YIr4Sn6 (I-42m) by r²SCAN → plasma frequency 2.86 eV, Fermi-surface rms average of vF 4.62 ×10⁵ m/s, ρ·λ 30.3 ×10⁻¹⁶ Ω m², plasma frequency along the direction where it is lowest 1.94 eV, largest intraband plasma frequency 3.22 eV, product of bulk resistivity and mean free path (ρ0λ) along the optimal axis 24.7 ×10⁻¹⁶ Ω m²
Sc₃O₂Se₂ (C2/m) by r²SCAN → plasma frequency 2.30 eV, Fermi-surface rms average of vF 2.60 ×10⁵ m/s, ρ·λ 26.0 ×10⁻¹⁶ Ω m², plasma frequency along the direction where it is lowest 1.45 eV, largest intraband plasma frequency 2.94 eV, product of bulk resistivity and mean free path (ρ0λ) along the optimal axis 16.9 ×10⁻¹⁶ Ω m²